Simulation summary

1. Zr4CSb2As (P-3m1): r²SCAN lattice parameter along the a axis 3.695 angstrom, c-axis length 13.66 angstrom, volumetric mass density 7.149 g/cm^3, nearest-neighbor distance averaged over all atoms 2.637 angstrom, shortest interatomic distance d_min 2.437 angstrom
2. iron cobalt nickel sulfide FeCoNi4S8 (I-4m2), N incorporated on the S sublattice (next to 1 Co and 3 Ni), 1 out of 16: r²SCAN lattice parameter along the a axis 6.538 angstrom, c-axis length 9.246 angstrom, average distance from the dopant site to its 4 nearest neighbors 1.985 angstrom, change in average atomic volume -2.600 %